## hexagonal MoTe$_{2}$
r2SCAN+D4 results
electron effective mass: 0.58 m_e

## Ge$_{2}$Te$_{3}$Br$_{4}$ [P-3m1, No. 164]
r²SCAN results
electron effective mass: 0.36 m_e

## Mg3TeO6 [R-3]
r²SCAN results
electron effective mass: 0.46 m_e

## AgRhS$_{2}$ [R-3m, No. 166]
r²SCAN results
electron effective mass: 0.32 m_e

## Pb$_{2}$ThO$_{4}$ [P4/mmm, No. 123]
r²SCAN results
electron effective mass: 0.38 m_e

## Zn$_{2}$BeSe$_{3}$ [Imm2, No. 44]
r²SCAN results
electron effective mass: 0.18 m_e

## SrMnAsF [P4/nmm, No. 129]
r²SCAN results
electron effective mass: 2.63 m_e

## CdS [P3m1, No. 156]
r²SCAN results
electron effective mass: 0.17 m_e
experiment: CdS (phase not stated): electron mass 0.21 m_e (weighted average over directions)

## ZnGaGeP$_{3}$ [Cm, No. 8]
r²SCAN results
electron effective mass: 0.24 m_e

## LiCa$_{4}$Sb$_{2}$N [I-4m2, No. 119]
r2SCAN, without spin-orbit coupling results
electron effective mass: 0.40 m_e

## Sr2ScO3Cl [P4/nmm]
r2SCAN+rVV10 results
electron effective mass: 0.60 m_e

## NbSe$_{2}$Cl$_{2}$ [C2/m, No. 12]
r²SCAN results
electron effective mass: 0.57 m_e

## SbSeBr [Pnma]
r²SCAN results
electron effective mass: 0.36 m_e

## InGa$_{2}$AsP$_{2}$ [Cm, No. 8]
r2SCAN+rVV10 results
electron effective mass: 0.10 m_e

## K$_{2}$NaAlH$_{6}$ [Fm-3m, No. 225]
r²SCAN results
electron effective mass: 0.41 m_e

## 2H-LiNbS2 [P63/mmc]
r2SCAN+rVV10 results
electron effective mass: 0.61 m_e